Calculated properties

4H-SiC with SiO2 films on its polar faces, Si atom (bonded to 3 C at 1.83 to 1.88 Å and 1 N at 1.90 Å; bonded to the added N; 1.0 Å into the 4H-SiC from the interface at the Si face (0001) of 4H-SiC) at a C dangling bond (backed by three Si, a C adatom over a second-layer C) with N in place of the C (charge +2; 0.1 Å into the 4H-SiC from the interface at the Si face (0001) of 4H-SiC) in a stack by HSE06 ΔSCF (remark: atoms' shifts narrowly missed their lab check; one small model of the interface; the frozen core made Si's shifts 12% too large in test molecules) → ΔBE(Si 2p) vs. the interior average of defect-free 4H-SiC 2.24 eV
monoclinic HfO2, tantalum-nitrogen pair (Ta_Hf–N_O), 4-fold Hf-coordinated O site, mean distance 2.20 Å, total magnetic moment 0 μB for q = 0 and 1 μB for q = -1 by HISS (remark: the host also self-traps holes; such values missed their lab check) → vertical emission energy for radiative capture of a hole by the defect in charge state -1 4.65 eV, optical ionization energy (vertical) for hole detrapping from charge 0 6.52 eV
CoSi2 (space group Fm-3m), zinc-on-cobalt substitution (Zn_Co) by RPBE on r2SCAN geometries (remark: not checked against measurements) → Zn impurity formation energy, referenced to bulk Zn and bulk Co 2.17 eV
reaction Si3H8* → SiH3SiHSiH3* + H* on Si-terminated PtSi(011) (axes b < a < c) precovered with 5.1 F per nm², lateral cell area: 1.58 nm² by harmonic transition-state theory on RPBE//rev-vdW-DF2 (remark: it may split as it lands; the reactant is unbound in this method, so this means little) → log10 of the forward rate constant in s⁻¹ at 200 °C 5.7, log10 of the forward rate constant in s⁻¹ at 300 °C 6.9, log10 of the forward rate constant in s⁻¹ at 400 °C 7.7
amorphous In-Ga oxide (In:Ga = 2:1), O atom (bonded to 2 In and 1 Ga; 2.87 Å from the defect) (the lower in coupling of 2 such) at interstitial H (charge -1; as H on metal; nearest metals Ga at 1.6 Å, In at 2.1 Å, In at 2.6 Å, In at 3.2 Å and In at 3.5 Å) by HSE06 on r2SCAN geometries (remark: such values missed their lab check; a learned potential made the glass; usually not the lowest form at this charge) → ¹⁷O NMR quadrupolar coupling parameter C_Q 4.67 MHz
O interstitial near the interfaces of a HfO2/SiO2/Si(110) gate stack, 0.7 Å inside amorphous SiO2 from interface 1 between SiO2 and the upper (110) surface of Si, coordinated by 2 Si (q = 0) or 2 Si (q = -2) by r2SCAN meta-GGA (remark: one site in one model; shallow levels aren't counted; the defect moves or rebonds away from this site) → charge state of lowest formation energy over the whole Si band gap 0.00 e
TS2 structure for aqueous-phase Si–N scission of SiF3-NHBH2 (a molecular model of SiBN) by the OH⁻ anion, 3 further explicit waters, etchant at 1 mol/L, associative path; at this point: Si-N breaks and 2 H transfers by ωB97M-V/SMD//B3LYP-D4 → Wiberg bond index of the Si–N bond to the leaving group 0.42, intrinsic atomic orbital (IAO) charge on the Si center 2.00 e, leaving N atom charge (IAO) -0.90 e
amorphous In-Ga oxide (In:Ga = 1:2), Ga atom (bonded to 4 O at 1.80 to 1.90 Å) (the highest in coupling of 5 such), defect-free, quenched sample 6 by LAK on r2SCAN geometries (remark: such values missed their lab check; a learned potential made the glass) → ⁷¹Ga quadrupolar coupling constant C_Q 22.0 MHz
gaseous CaH2, name: calcium dihydride by binary-encounter-Bethe (BEB) theory on G0W0 levels//ωB97X-D3(BJ) (remark: not checked against measurements) → electron-impact TICS at 70 eV 5.48 Å², electron-impact TICS at 100 eV 4.74 Å², electron-impact TICS at 200 eV 3.19 Å², electron-impact TICS at 500 eV 1.66 Å², electron-impact TICS at 1000 eV 0.956 Å²
β-Ga2O3 (space group C2/m), W on Ga's site, charge 0, spin 3/2, on the Ga site with 6 O at a mean 2.00 Å, about Cs symmetry, nucleus: Ga with 4 O at 1.82 to 1.86 Å, 3.4 Å from the atom with the most spin, mean of 2 alike by DD-PBE0 on HSE06 geometries → nuclear quadrupole coupling constant (NQCC) of gallium-69 18.9 MHz, N↑ − N↓ in the atom's Voronoi cell 0.006 electrons
CCHCHCC adsorbed on O-precovered Ir(211) with 3.7 O atoms per nm², lateral cell area: 1.09 nm² by RPBE//rev-vdW-DF2 (remark: the same calculation in rev-vdW-DF2 missed its lab check on clean surfaces) → formation energy w.r.t. CH4(g) + H2(g) 7.65 eV, coverage-induced change in adsorption energy from the clean surface (positive if weaker) 0.93 eV
non-crystalline In-Zn oxide of metal composition In:Zn = 2:1, O atom (bonded to 2 In and 2 Zn at 1.99 to 2.17 Å), melt-quench model no. 6, without defects by r2SCAN with semicore states (remark: such values missed their lab check; a learned potential made the glass) → ¹⁷O NMR quadrupolar coupling parameter C_Q -2.14 MHz
SiH3N(CH3)2(a) → SiH2N(CH3)2(a) + H(a) on Si-terminated t-WSi2(112) predosed to a coverage of 14.5 F atoms/nm², lateral cell area: 1.24 nm² by rev-vdW-DF2 (remark: this method missed its lab check on clean surfaces' barriers; the layer has a lower arrangement that the search missed; the surface itself rearranges; the layer rearranges into a higher form than its reference, and a lower one may exist; may include a further rebuilding of the surface; any barrier to entering the layer is left out) → transition-state energy referenced to the vapor-phase reactant 0.10 eV
AlN, vacancy-silicon pair (V_N–Si_Al), charge +1, spin 1/2, about Cs symmetry, nucleus: Si with 3 N at 1.79 to 1.80 Å, part of the defect and with the most spin by PBEsol on HSE06 geometries → N↑ − N↓ in the atom's Voronoi cell 0.317 electrons
InGaZnO4 in the amorphous phase, O atom (bonded to 2 In and 2 Zn; 3.04 Å from the defect) at an O vacancy holding one H (charge -1; as H on metal; the missing O was bonded to 2 In and 2 Zn; nearest metals Zn at 1.8 Å, Zn at 2.0 Å, In at 2.1 Å, In at 2.6 Å and Zn at 3.8 Å) by r2SCAN meta-GGA (remark: such values missed their lab check; a learned potential made the glass; it may ionize in a larger cell; metals trap two of the electrons, and in HSE06 such forms are almost never as stable as charge +1) → ¹⁷O NMR quadrupolar coupling parameter C_Q -3.22 MHz, EFG asymmetry parameter η 0.18
gas-phase dissociative ionization e⁻ + W(CO)5(py) → W(CO)4(py) + CO⁺ + 2 e⁻, py: pyridine by B2GP-PLYP-D3(BJ)//ωB97X-D3(BJ) (remark: not checked against measurements) → thermochemical threshold Eth(0 K) 15.91 eV